Q: What does MACE-MPA-0 (machine-learned potential) give for a neutral O vacancy (site 2 of 4) in YLuGe2O7 (C2) (33-atom cell, from the pure elements)?
A: The E$_{form}$ is 4.14 eV.

Q: What does PET-OMAD-S (machine-learned potential) give for Sr$_{2}$BeP$_{2}$ (1 0 0) (Cmc2$_{1}$, no. 36) (7.9 Å film)?
A: The surface energy per unit area is 0.96 J m-2.

Task: estimate the PET-OMat-S (machine-learned potential) result for Cr$_{2}$SnSi$_{3}$ (C2, no. 5).
Answer: formation energy from the elements 0.09 eV atom⁻¹

Q: What does PBEsol give for the (010) surface of SrSO3 (P21/m) (5.3 Å film)?
A: The ionization energy is 5.90 eV.